Calculated properties

| formula | space group | functional | average sound velocity vm [km s⁻¹] | max. P-wave velocity VP over all directions [km s⁻¹] | minimum sound velocity over all directions [km s⁻¹] | polycrystalline acoustic impedance [MRayl] | minimum lattice thermal conductivity at 300 K (Cahill model) [W/(m K)] |
|---|---|---|---|---|---|---|---|
| orthorhombic Y3InS6 | Pnnm | DFT-r2SCAN | 3.38 | 5.94 | 2.74 | 24.9 | 0.76 |
| n = 3 Ruddlesden–Popper Sr4Ti3O10 | - | DFT-r2SCAN | 4.90 | 7.79 | 4.21 | 38.6 | 1.32 |
| monoclinic Ag2ZnSiS4 | Pc | DFT-r2SCAN | 2.43 | 5.17 | 1.97 | 20.3 | 0.62 |
| tetragonal Li2MgCdP2 | I-42d | DFT-r2SCAN | 4.06 | 6.05 | 3.61 | 19.3 | 0.94 |